Calculated properties

When the reaction O-H* + O-Al(NMe2)2* → (O)2Al(NMe2)* + HNMe2 (later ligand exchange; following O-H* + Al(NMe2)3 → O-Al(NMe2)2* + HNMe2; the grafted Al is bonded to one O and one OH of the surface) on α-Al2O3(0001) hydroxylated to 15.3 bridging OH/nm² (lateral cell size 1.37 nm²) is calculated with rev-vdW-DF2//r2SCAN+rVV10 (remark: r2SCAN+rVV10 missed its lab check on barriers; the path ends above the lowest product, and the step's own rise may be far lower), the overall Ea (max. rise from any state to a later state, incl. desorption) is 0.75 eV.